Computed values

Task: estimate the PET-OMAD-S+D3(BJ) (machine-learned potential) result for tetragonal Cd4SSeTe2 (space group #111).
Answer: lowest zone-center optical phonon frequency (negative if imaginary) 27.33 1/cm